DFT results

According to r2SCAN+U, RuCrSr₂O₆ [C2/m] has a band-gap shift per unit pressure of -13.5 meV/GPa, a calculated hydrostatic deformation potential of the gap (dE_g/dlnV) of 2.43 eV, a calculated direct-gap volume deformation potential a_V of 1.00 eV, a slope of ln(magnetic moment) vs. ln(volume) of 0.50 and a bulk modulus B of 179 GPa. At the r2SCAN+U level, perovskite CrCaO₃ shows a band-gap shift per unit pressure of -1.1 meV/GPa, a calculated hydrostatic deformation potential of the gap (dE_g/dlnV) of 0.22 eV, a calculated direct-gap volume deformation potential a_V of -0.08 eV, a slope of ln(magnetic moment) vs. ln(volume) of 0.56 and a bulk modulus B of 194 GPa. Experiment gives it a bulk modulus of 189 GPa (perovskite, 298 K, high-pressure x-ray diffraction). According to r2SCAN+rVV10, C₆H₈ClCuN₂ [C2/c] has a band-gap shift per unit pressure of -34.1 meV/GPa, a calculated hydrostatic deformation potential of the gap (dE_g/dlnV) of 0.54 eV, a calculated direct-gap volume deformation potential a_V of 0.54 eV and a bulk modulus B of 15.8 GPa. At the DFT (r2SCAN) level, half-Heusler PdYSb shows a band-gap shift per unit pressure of 2.9 meV/GPa, a calculated hydrostatic deformation potential of the gap (dE_g/dlnV) of -0.27 eV, a calculated direct-gap volume deformation potential a_V of -1.99 eV and a bulk modulus B of 95.5 GPa.